Q: What does ωB97M-V/SMD//B3LYP-D4 with no outer waters give for the [CrF$_{2}$(OH)$_{2}$(H$_{2}$O)$_{2}$]⁻ anion in water (octahedral coordination, spin quartet)?
A: The bond order between chromium and fluorine from Wiberg analysis is 0.41, the chromium–hydroxo Wiberg bond order (WBO) is 0.56 and the Cr–OH2 Wiberg bond index is 0.21.